Calculated properties

A random solid solution of BN0.969As0.031 (F-43m, #216) was studied in hybrid DFT (HSE06), where its calculated E_gap equals 4.9 eV. Within hybrid DFT (HSE06), interstitial O in alpha-ZnP2O6 (C2/c) is found to have a (+2/+1) level relative to the valence band maximum of 0.30 eV, a (+2/+1) level's depth below the conduction band minimum of 6.78 eV, a (+1/0) level relative to the valence band maximum of 1.90 eV, a donor ionization energy (+1/0) of 5.18 eV, a (0/-2) level relative to the valence band maximum of 3.33 eV and a (0/-2) level's depth below the conduction band minimum of 3.75 eV. Within r2SCAN+rVV10, a (20-1)-oriented surface of TiHf2S6 (C2/m, #12) (top layer 3 S, then Hf2Ti, from the bulk band edges) is found to have a conduction band minimum below the vacuum level of 5.7 eV. Within hybrid DFT (HSE06), Sb on the Te site in SrTe2F10 (C2/c, #15) is found to have a (+1/-1) level relative to the valence band maximum of 3.05 eV and a (+1/-1) level's depth below the conduction band minimum of 3.51 eV. Within DFT (r2SCAN), a neutral Sr vacancy in SrAg2V4O12 (P4/nbm) (Sr-rich) is found to have a formation energy E_f of 10.3 eV. The H interstitial in CaSrNF (R3m, #160) was studied in r2SCAN with HSE06 band edges (remark: further charges may be stable), where its (+1/-1) level relative to the valence band maximum equals 1.86 eV and its (+1/-1) level's depth below the conduction band minimum equals 0.99 eV. Within hybrid DFT (HSE06), a vacant Si site paired with the H interstitial in low quartz (SiO2) (remark: v_Si–H_i(-1) may not be converged; the host may rearrange around v_Si(-2)) is found to have a binding energy of the complex (> 0 is attractive) for (Va_Si–H_i)′ formed from Va_Si′′ + H_i^• of 4.63 eV. Within r2SCAN+rVV10, a (10-10)-oriented surface of CdMgTe2 (P3m1, #156) (top layer CdTe, then MgTe, from the bulk band edges) is found to have an ionization potential (IP) of 5.9 eV. Within r2SCAN with HSE06 band edges, a Ga antisite on the Sn site in SnGa5La3O14 (P321, #150) (remark: By its imaginary polar vibration the perfect crystal would distort at 0 K, and these numbers are for the undistorted form) is found to have an acceptor ionization energy (0/-1) of 1.33 eV and a (0/-1) level's depth below the conduction band minimum of 3.85 eV. A random solid solution of Bi0.25Sb0.75O2 (C2/c, #15) was studied in DFT (r2SCAN), where its mean nearest-neighbour Bi–O distance equals 2.16 Å and its mean nearest-neighbour Sb–O distance equals 2.04 Å. Within r2SCAN with HSE06 band edges, Ce on the Sn site in Sn2MgO3 (Pnma, #62) (site 4c at 0.36 0.25 0.83) is found to have a zero-phonon line for hole capture in charge state -1 of 1.34 eV, a reorganisation energy λ for hole capture by a centre of charge -1 of 0.14 eV, a peak emission energy Eem for hole capture at charge -1 (if radiative) of 1.20 eV and a FWHM at 300 K of the luminescence from hole capture by a centre of charge -1 of 0.20 eV. Within r2SCAN with HSE06 band edges, Dy on the La site in Bi2La4O9 (P1, #1) (site 1a at 0 0 0, in the growth that favours it most) (remark: further charges may be stable) is found to have a defect formation enthalpy with the Fermi energy at midgap of 0.18 eV.